{"formula": "trigonal AuAg2In", "sg": "P-3m1", "xc": "r²SCAN", "remark": "without LO-TO splitting", "highest-frequency Γ mode without LO–TO splitting [cm⁻¹]": 159}
{"formula": "α-Ta2C", "sg": "P-3m1", "experimental value": "a = 3.094, c = 4.918 Å, density = 15.1 g/cm³ (298 K)", "xc": "GGA-PBEsol", "unit cell dimension a [Å]": 3.094, "unit cell dimension c [Å]": 4.919, "crystal density [g/cm3]": 15.22, "nearest-neighbor distance averaged over all atoms [Å]": 2.178}